crystal, space group, case, theory, result, expt.
Au2Cu3Pt, No. 12, "neutral O at an interstitial site, 36-atom cell", HSE06, mean density of states in a window of roughly ±0.4 eV centred on E_F 0.223 states/eV per atom, -
As2Se3, No. 12, -, HSE06, calculated widest DOS gap near the Fermi level E_F 1.078 eV; calculated energy gap between occupied and unoccupied states 1.078 eV, As2Se3 (amorphous): optical gap = 1.77 eV